Hf5ZrN6 [No. 187], neutral Va_Hf defect (site 3 of 3), 48-atom cell by DFT-PBE => avg. 1NN radial relaxation around the defect (+ outward, − inward) 0.099 Å, maximum displacement of a host atom from its unrelaxed position 0.103 Å
ordered GaSe0.75S0.25 [No. 156], neutral Va_Se defect (site 3 of 3), 32-atom cell by PBE+D3(BJ) => avg. 1NN radial relaxation around the defect (+ outward, − inward) -0.217 Å, maximum displacement of a host atom from its unrelaxed position 0.224 Å
Sr2TiNbO6 [No. 87], neutral Va_O defect (6-fold site), 30-atom cell by DFT-PBE => avg. 1NN radial relaxation around the defect (+ outward, − inward) 0.043 Å, maximum displacement of a host atom from its unrelaxed position 0.061 Å
KLiAgI3 [No. 25], neutral K_Ag defect, 24-atom cell by DFT-PBEsol => avg. 1NN radial relaxation around the defect (+ outward, − inward) 0.429 Å, maximum displacement of a host atom from its unrelaxed position 0.622 Å
W5S6Se4 [Cm], neutral Se-on-S antisite (site 4 of 6), 30-atom cell by PBE+D3(BJ) => avg. 1NN radial relaxation around the defect (+ outward, − inward) 0.016 Å, maximum displacement of a host atom from its unrelaxed position 0.027 Å
ordered In0.25Ga0.25Al0.5P [No. 160], neutral P_Ga defect, 32-atom cell by DFT-PBEsol => avg. 1NN radial relaxation around the defect (+ outward, − inward) -0.042 Å, maximum displacement of a host atom from its unrelaxed position 0.135 Å
molybdenum disilicide [No. 69], neutral Va_Mo defect, under +0.75% of biaxial strain in the (110) plane, 27-atom cell by DFT-PBE => avg. 1NN radial relaxation around the defect (+ outward, − inward) -0.022 Å, maximum displacement of a host atom from its unrelaxed position 0.042 Å
ordered MoTaS3.5Se0.5 [No. 156], neutral Va_Mo defect (site 1 of 2), 36-atom cell by PBE+D3(BJ) => avg. 1NN radial relaxation around the defect (+ outward, − inward) 0.028 Å, maximum displacement of a host atom from its unrelaxed position 0.326 Å
sinoite (disilicon dinitride oxide), neutral Va_Si defect, 30-atom cell by DFT-PBE => avg. 1NN radial relaxation around the defect (+ outward, − inward) 0.133 Å, maximum displacement of a host atom from its unrelaxed position 0.305 Å
ordered GaTe0.25Se0.75 [No. 156], neutral Va_Se defect (site 3 of 3), 32-atom cell by rVV10 => avg. 1NN radial relaxation around the defect (+ outward, − inward) 0.113 Å, maximum displacement of a host atom from its unrelaxed position 0.584 Å
GeSi2N4 [No. 6], neutral Va_N defect (site 6 of 8), 28-atom cell by DFT-PBEsol => avg. 1NN radial relaxation around the defect (+ outward, − inward) -0.021 Å, maximum displacement of a host atom from its unrelaxed position 0.056 Å
RuNiSi2 [No. 4], neutral Si_Ni defect, 32-atom cell by DFT-r2SCAN => avg. 1NN radial relaxation around the defect (+ outward, − inward) 0.040 Å, maximum displacement of a host atom from its unrelaxed position 0.217 Å